formula  case  theory  remark  result
W_Ga accompanied by added H near the interface of an a-SiO2 layer on a-InGaZnO4 (model #2)  2.5 Å into the a-InGaZnO4 from interface 1  r2SCAN  one site in one model; a metastable level in HSE06; the glass itself may hold the carrier; the passivant doesn't stay bonded at the defect; includes a wider rearrangement of the stack; an unsure charge correction; its depth differs with its charge; the same calculation in HSE06 missed its lab check  trap energy ET − EV for the +3/+2 transition, with respect to the a-InGaZnO4 valence band 1.49 eV
an O vacancy near the interface of amorphous Al2O3 on amorphous InGaZnO4  1.2 Å into the amorphous Al2O3 from interface 1  TASK  one site in one model; includes a wider rearrangement of the stack; a lower structure may be missing; the same calculation in HSE06 missed its lab check  trap energy ET − EV for the +2/0 transition, with respect to the a-InGaZnO4 valence band 2.36 eV